Simulation summary

## (11-20) PtZnSn2 surface (P-3m1), film thickness 8.8 Å
PBE results
remark: doubtful
DOS within ~0.2 eV of E_F: 0.529 states/eV per atom

## WGe2 (I4/mmm), Ta substituting for W, 20% Ta
PBE results
DOS within ~0.4 eV of E_F: 0.324 states/eV per atom

## RuCoCuAl3 (Amm2), (010) surface, 4.1 Å film
PBE results
net magnetic moment μ: 0.06 μB per atom

## hexagonal tungsten disilicide, neutral vacant Si site (Va_Si), in the tungsten-rich limit, using a cell of 27 atoms
PBEsol results
formation energy: 0.77 eV

## (0 0 1) SnGe2O6 surface (C2/c), film thickness 8.0 Å
PBE+D3(BJ) results
valence band maximum below the vacuum level: 7.05 eV

## Cd6Se5Te (P1), neutral vacant Cd site (Va_Cd) (site 6 of 6), supercell size: 24 atoms
PBEsol results
calculated largest eigenvalue gap in the neighborhood of the Fermi level: 0.599 eV
calculated electronic gap between occupied and empty levels: 0.000 eV

## (1 0 0) C54 titanium disilicide surface (Fddd), film thickness 4.8 Å
PBEsol results
surface energy γ: 2.23 J/m2

## WMo3SSe7 (P3m1), neutral Cu at an interstitial site (Cu_i), 36-atom simulation cell, with respect to the elemental phases
PET-OMat-S (machine-learned potential) results
remark: doubtful: it includes the strain energy of another functional's geometry
formation energy: 1.26 eV

## alpha-BFO, Pb-on-Bi substitution (Pb_Bi), 1/6 substitution
PBEsol results
energy of substitution: 0.65 eV

## hafnium orthosilicate (HfSiO4) (Cmmm), Zr-on-Hf substitution (Zr_Hf), 1/4 substitution
r²SCAN results
lattice constant a: 6.320 Å
b: 6.514 Å
cell length c: 2.954 Å
mean dopant–neighbour distance over the 6 closest atoms: 2.070 Å
per-atom volume change ΔV/V_0: 0.574 %

## Ga3Te2Se, sheet
r²SCAN results
formation energy from the elements: -0.50 eV per atom

## ordered In0.25Al0.75P (P3m1), neutral vacant In site (Va_In), 32-atom simulation cell, with respect to the elemental phases
PBE results
formation energy: 3.52 eV